Simulation summary

4H-carborundum, silicon-site aluminum paired with silicon-site phosphorus, 4H polytype, charge 0, C1 symmetry, atom: the defect's P, with 4 C as neighbours by HSE06 at r2SCAN's lattice => single-atom (Einstein) wavenumber (stiffest axis, with all other atoms held) 549 cm-1